Within r2SCAN+rVV10, CsKWSe4 (space group #11) is found to have a mean atoms-in-molecules (AIM) basin volume for Cs of 37.8 Å³, a mean atoms-in-molecules (AIM) basin volume for K of 21.7 Å³, a mean atoms-in-molecules (AIM) basin volume for W of 17.2 Å³ and a mean atoms-in-molecules (AIM) basin volume for Se of 39.4 Å³.
Within r2SCAN, La2MnAgAs2O2 (space group #115) is found to have a mean atoms-in-molecules (AIM) basin volume for La of 20.1 Å³, a mean atoms-in-molecules (AIM) basin volume for Mn of 13.7 Å³, a mean atoms-in-molecules (AIM) basin volume for Ag of 19.9 Å³, a mean atoms-in-molecules (AIM) basin volume for As of 28.0 Å³ and a mean atoms-in-molecules (AIM) basin volume for O of 13.5 Å³.
Y4MgAg2Zn (space group #166) was studied in r2SCAN, where its mean atoms-in-molecules (AIM) basin volume for Y equals 18.6 Å³, its mean atoms-in-molecules (AIM) basin volume for Mg equals 19.9 Å³, its mean atoms-in-molecules (AIM) basin volume for Ag equals 35.8 Å³ and its mean atoms-in-molecules (AIM) basin volume for Zn equals 29.8 Å³.
CaMg2Ru (space group #63) was studied in r2SCAN, where its mean atoms-in-molecules (AIM) basin volume for Ca equals 15.7 Å³, its mean atoms-in-molecules (AIM) basin volume for Mg equals 11.4 Å³ and its mean atoms-in-molecules (AIM) basin volume for Ru equals 50.0 Å³.
FeRh6Pd (space group #123) was studied in r2SCAN, where its mean atoms-in-molecules (AIM) basin volume for Fe equals 9.8 Å³, its mean atoms-in-molecules (AIM) basin volume for Rh equals 14.4 Å³ and its mean atoms-in-molecules (AIM) basin volume for Pd equals 13.9 Å³.
Ba2Pt4Ge3Sb (space group #115) was studied in r2SCAN, where its mean atoms-in-molecules (AIM) basin volume for Ba equals 23.8 Å³, its mean atoms-in-molecules (AIM) basin volume for Pt equals 24.3 Å³, its mean atoms-in-molecules (AIM) basin volume for Ge equals 17.2 Å³ and its mean atoms-in-molecules (AIM) basin volume for Sb equals 21.2 Å³.
Within r2SCAN, ScMgZn4 (space group #191) is found to have a mean atoms-in-molecules (AIM) basin volume for Sc of 11.7 Å³, a mean atoms-in-molecules (AIM) basin volume for Mg of 6.6 Å³ and a mean atoms-in-molecules (AIM) basin volume for Zn of 20.6 Å³.
Within r2SCAN+rVV10, C3H7Br2NO2Pb (space group #14) is found to have a mean atoms-in-molecules (AIM) basin volume for N of 12.6 Å³, a mean atoms-in-molecules (AIM) basin volume for H of 4.7 Å³, a mean atoms-in-molecules (AIM) basin volume for Pb of 23.5 Å³, a mean atoms-in-molecules (AIM) basin volume for C of 7.3 Å³, a mean atoms-in-molecules (AIM) basin volume for O of 15.7 Å³ and a mean atoms-in-molecules (AIM) basin volume for Br of 38.4 Å³.
Within r2SCAN, MgPd2Al5 (space group Immm) is found to have a mean atoms-in-molecules (AIM) basin volume for Mg of 7.4 Å³, a mean atoms-in-molecules (AIM) basin volume for Pd of 34.9 Å³ and a mean atoms-in-molecules (AIM) basin volume for Al of 11.9 Å³.
Ca3Pt2Sn7 (space group #65) was studied in r2SCAN, where its mean atoms-in-molecules (AIM) basin volume for Ca equals 15.3 Å³, its mean atoms-in-molecules (AIM) basin volume for Pt equals 28.9 Å³ and its mean atoms-in-molecules (AIM) basin volume for Sn equals 29.1 Å³.
GeNbS3 (space group #62) was studied in r2SCAN+rVV10, where its mean atoms-in-molecules (AIM) basin volume for Ge equals 20.7 Å³, its mean atoms-in-molecules (AIM) basin volume for Nb equals 12.3 Å³ and its mean atoms-in-molecules (AIM) basin volume for S equals 26.0 Å³.
Co6OF11 (space group #8) was studied in r2SCAN+U, where its mean atoms-in-molecules (AIM) basin volume for Co equals 9.0 Å³, its mean atoms-in-molecules (AIM) basin volume for O equals 13.3 Å³ and its mean atoms-in-molecules (AIM) basin volume for F equals 12.7 Å³.
Within r2SCAN, Ag6Zn2Al3 (space group R-3m) is found to have a mean atoms-in-molecules (AIM) basin volume for Ag of 18.5 Å³, a mean atoms-in-molecules (AIM) basin volume for Zn of 14.4 Å³ and a mean atoms-in-molecules (AIM) basin volume for Al of 13.1 Å³.
C16H10 (space group #14) was studied in r2SCAN+rVV10, where its mean atoms-in-molecules (AIM) basin volume for C equals 11.7 Å³ and its mean atoms-in-molecules (AIM) basin volume for H equals 6.7 Å³.
SrPdIn (space group #12) was studied in r2SCAN, where its mean atoms-in-molecules (AIM) basin volume for Sr equals 20.8 Å³, its mean atoms-in-molecules (AIM) basin volume for Pd equals 26.9 Å³ and its mean atoms-in-molecules (AIM) basin volume for In equals 32.2 Å³.
Ag4MnSe4 (space group #121) was studied in r2SCAN, where its mean atoms-in-molecules (AIM) basin volume for Ag equals 20.5 Å³, its mean atoms-in-molecules (AIM) basin volume for Mn equals 12.0 Å³ and its mean atoms-in-molecules (AIM) basin volume for Se equals 27.1 Å³.